When a pair made of a N dopant on an O site and a vacancy on the O sublattice in monoclinic ZrO2 (P2_1/c) (charge -1, on the O site with 4 Zr at 2.15 to 2.27 Å) is calculated with r²SCAN, the partial charge q from Bader analysis of one Zr atom 2.9 Å away from the defect center, the higher in signed value of 2 types there is 2.60 e, the q_Bader(O) averaged over 2 atoms 3.0 Å from the defect center is -1.36 e, the Bader effective charge of an individual O atom at a distance of 3.1 Å from the defect center is -1.35 e, the Bader charge of one Zr atom 3.3 Å from the defect center (lower value of the 2 types at that distance) is 2.49 e, the partial charge q from Bader analysis of one Zr atom 3.3 Å away from the defect center, the higher in signed value of 2 types there is 2.62 e and the Bader effective charge of an individual O atom at a distance of 3.3 Å from the defect center is -1.31 e.